rev-vdW-DF2 gives a two-dimensional structure of W2MoS4Se2 (space group Cm, No. 8) (layer number N = 1) a formation energy of -0.79 eV/atom.

PBEsol predicts that B20 chromium monosilicide has a formation energy of -0.37 eV/atom. When it is measured, the formation enthalpy is -53.3 kJ/mol (298 K, Knudsen effusion mass spectrometry).